{"formula": "amorphous form of Ga2O3", "case": "Ga atom (neighbours O at 1.87, 1.87, 1.88 and 1.91 Å; nearest metal Ga at 2.91 Å; 5.19 Å from the defect) at interstitial H (charge 0; as a hydroxyl; nearest metals Ga at 2.2 Å, Ga at 2.6 Å, Ga at 2.7 Å, Ga at 2.7 Å and Ga at 2.7 Å)", "xc": "r2SCAN", "remark": "not checked against measurements; a learned potential made the glass; this method's Ga and In couplings were 30 to 70% too small in two measured radicals; the isotropic part lacks core polarization; this form is never the stable one in HSE06", "⁶⁹Ga Fermi-contact hyperfine constant [MHz]": 50.4, "⁶⁹Ga hyperfine tensor eigenvalue closest to zero [MHz]": 48.9, "principal ⁶⁹Ga HFCC (middle in magnitude) [MHz]": 49.3, "largest-magnitude principal value of the ⁶⁹Ga hyperfine tensor [MHz]": 53.0}
{"formula": "amorphous InGaZnO4 (cooled at 3 K/ps)", "case": "Ga atom (neighbours O at 1.82, 1.85 and 1.87 Å; nearest metal Zn at 3.04 Å; 1.8 Å from the defect) with the most spin in its sphere at an O vacancy (charge +1; the missing O was bonded to 1 In and 2 Ga; nearest metals Ga at 1.8 Å, Ga at 2.0 Å, In at 2.5 Å, In at 3.2 Å and Ga at 3.7 Å)", "xc": "LAK on r2SCAN geometries", "remark": "not checked against measurements; a learned potential made the glass; the isotropic part lacks core polarization; this form is never the stable one in HSE06", "⁶⁹Ga Fermi-contact hyperfine constant [MHz]": 1003, "⁶⁹Ga hyperfine tensor eigenvalue closest to zero [MHz]": 945, "principal ⁶⁹Ga HFCC (middle in magnitude) [MHz]": 947, "largest-magnitude principal value of the ⁶⁹Ga hyperfine tensor [MHz]": 1116}
{"formula": "non-crystalline In–Ga–Zn oxide with [In]:[Ga]:[Zn] = 1:3:2", "case": "Ga atom (neighbours O at 1.82, 1.88 and 1.89 Å; nearest metal Zn at 3.05 Å; 1.66 Å from the defect) with the most spin in its sphere at an O vacancy (charge +1; the missing O was bonded to 2 Ga and 1 Zn; nearest metals Ga at 1.7 Å, Zn at 2.9 Å, Ga at 3.0 Å, Ga at 3.1 Å and Ga at 3.3 Å)", "xc": "HSE06 on r2SCAN geometries", "remark": "not checked against measurements; a learned potential made the glass; this method's Ga and In couplings were 30 to 70% too small in two measured radicals; the isotropic part lacks core polarization; this form is never the stable one in HSE06", "⁶⁹Ga Fermi-contact hyperfine constant [MHz]": 3077, "⁶⁹Ga hyperfine tensor eigenvalue closest to zero [MHz]": 2995, "principal ⁶⁹Ga HFCC (middle in magnitude) [MHz]": 2997, "largest-magnitude principal value of the ⁶⁹Ga hyperfine tensor [MHz]": 3239}
{"formula": "amorphous Ga-Zn oxide (Ga:Zn = 5:1)", "case": "Ga atom (neighbours O at 1.84, 1.86, 1.86 and 1.87 Å; nearest metal Zn at 2.82 Å; 5.17 Å from the defect) at an O vacancy holding one H (charge 0; as H on metal; the missing O was bonded to 3 Ga; nearest metals Ga at 1.7 Å, Ga at 2.2 Å, Ga at 2.4 Å, Ga at 3.1 Å and Zn at 3.5 Å)", "xc": "HSE06 on r2SCAN geometries", "remark": "not checked against measurements; a learned potential made the glass; this method's Ga and In couplings were 30 to 70% too small in two measured radicals; the isotropic part lacks core polarization; this form is never the stable one in HSE06", "⁶⁹Ga Fermi-contact hyperfine constant [MHz]": 102, "⁶⁹Ga hyperfine tensor eigenvalue closest to zero [MHz]": 98.0, "principal ⁶⁹Ga HFCC (middle in magnitude) [MHz]": 99.0, "largest-magnitude principal value of the ⁶⁹Ga hyperfine tensor [MHz]": 108}
{"formula": "amorphous gallium zinc oxide with an atomic Ga:Zn ratio of 1:2", "case": "metal with the most spin at an O vacancy (charge +1)", "xc": "HSE06 on r2SCAN geometries", "remark": "not checked against measurements; a learned potential made the glass; this method's Ga and In couplings were 30 to 70% too small in two measured radicals; the isotropic part lacks core polarization; such forms are almost never the stable ones; some sites may ionize in a larger cell", "isotropic ⁶⁹Ga hyperfine coupling (mean over 18 sites where that is Ga) [MHz]": 1777, "isotropic ⁶⁹Ga hyperfine coupling (lowest of 18 sites where that is Ga) [MHz]": 860, "isotropic ⁶⁹Ga hyperfine coupling (highest of 18 sites where that is Ga) [MHz]": 3778, "scatter (1σ) of the isotropic ⁶⁹Ga hyperfine coupling (over 18 sites where that is Ga) [MHz]": 681, "isotropic ⁶⁹Ga hyperfine coupling (mean over the 13 sites where it's bonded to 3 O) [MHz]": 1730, "isotropic ⁶⁹Ga hyperfine coupling (mean over the 5 sites where it's bonded to 4 O) [MHz]": 1899}
{"formula": "amorphous In-Ga-Zn oxide (In:Ga:Zn = 1:4:1)", "case": "Ga atom (neighbours O at 1.85, 1.85 and 1.89 Å; nearest metal Ga at 2.96 Å; 1.71 Å from the defect) with the most spin in its sphere at an O vacancy (charge +1; the missing O was bonded to 1 In and 2 Ga; nearest metals Ga at 1.7 Å, Ga at 2.2 Å, In at 2.5 Å, Ga at 3.1 Å and Ga at 3.4 Å)", "xc": "r2SCAN", "remark": "not checked against measurements; a learned potential made the glass; this method's Ga and In couplings were 30 to 70% too small in two measured radicals; the isotropic part lacks core polarization; this form is never the stable one in HSE06", "⁶⁹Ga Fermi-contact hyperfine constant [MHz]": 2572, "⁶⁹Ga hyperfine tensor eigenvalue closest to zero [MHz]": 2496, "principal ⁶⁹Ga HFCC (middle in magnitude) [MHz]": 2500, "largest-magnitude principal value of the ⁶⁹Ga hyperfine tensor [MHz]": 2719}
{"formula": "amorphous indium gallium oxide with an atomic In:Ga ratio of 1:5", "case": "Ga atom (neighbours O at 1.88, 1.89, 1.93 and 1.94 Å; H at 1.96 Å; nearest metal Ga at 2.93 Å; 1.96 Å from the defect) at an O vacancy holding two H (charge +1; as H2; the missing O was bonded to 3 Ga; nearest metals Ga at 2.2 Å, Ga at 2.2 Å, Ga at 2.5 Å, In at 3.5 Å and Ga at 3.7 Å)", "xc": "HSE06 on r2SCAN geometries", "remark": "not checked against measurements; a learned potential made the glass; it may ionize in a larger cell; this method's Ga and In couplings were 30 to 70% too small in two measured radicals; the isotropic part lacks core polarization; this form is never the stable one in HSE06", "⁶⁹Ga Fermi-contact hyperfine constant [MHz]": 905, "⁶⁹Ga hyperfine tensor eigenvalue closest to zero [MHz]": 868, "principal ⁶⁹Ga HFCC (middle in magnitude) [MHz]": 870, "largest-magnitude principal value of the ⁶⁹Ga hyperfine tensor [MHz]": 978}
{"formula": "amorphous gallium zinc oxide with an atomic Ga:Zn ratio of 1:1", "case": "Ga atom (neighbours O at 1.83, 1.84, 1.86 and 1.91 Å; nearest metal Zn at 3.05 Å; 2.6 Å from the defect) at interstitial H (charge 0; as H on metal; nearest metals Zn at 1.8 Å, Ga at 2.6 Å, Ga at 2.7 Å, Ga at 2.8 Å and Ga at 2.9 Å)", "xc": "r2SCAN", "remark": "a learned potential made the glass; this method's Ga and In couplings were 30 to 70% too small in two measured radicals; the isotropic part lacks core polarization; this form is never the stable one in HSE06", "⁶⁹Ga Fermi-contact hyperfine constant [MHz]": -33.2, "⁶⁹Ga hyperfine tensor eigenvalue closest to zero [MHz]": -32.0, "principal ⁶⁹Ga HFCC (middle in magnitude) [MHz]": -33.3, "largest-magnitude principal value of the ⁶⁹Ga hyperfine tensor [MHz]": -34.3}